Calculated properties

| Compound | Space group | Functional | Strongest infrared line wavenumber [cm⁻¹] | Intensity of the strongest IR band [km/mol] | Total intensity of the IR-active modes [km/mol] | ω_LO,max [cm⁻¹] |
|---|---|---|---|---|---|---|
| YMgGaS4 | Imma | DFT-r2SCAN | 214 | 854 | 3942 | 394 |
| Gd2SiO5 | P21/c | DFT-PBEsol | 912 | 729 | 6438 | 1025 |
| Sr2V2O7 | P-1 | DFT-r2SCAN | 800 | 1412 | 8927 | 987 |
| MgVP4O12 | C2/c | r2SCAN+U and HSE06 | 998 | 2200 | 12638 | 1379 |
| orthorhombic cadmium diphosphide | - | DFT-r2SCAN | 198 | 77.9 | 309 | 465 |
| La2ZrSe5 | Pnma | r2SCAN+rVV10 and r2SCAN | 177 | 453 | 2797 | 249 |
| In7RhGeO8 | F-43m | DFT-r2SCAN | 363 | 7128 | 13134 | 672 |
| BaMo2TeO9 | P21 | DFT-r2SCAN | 568 | 991 | 12062 | 946 |
| K3NaFe2O8 | P-3m1 | r2SCAN+U and HSE06 | 849 | 2150 | 4485 | 966 |
| CsMoO2(NO3)3 | C2 | DFT-r2SCAN | 1285 | 1329 | 7661 | 1644 |
| Ba3NF3 | P2_1/m | DFT-r2SCAN | 121 | 966 | 3579 | 421 |
| wolframite-type nickel molybdate | - | PBEsol+U | 553 | 1784 | 6978 | 873 |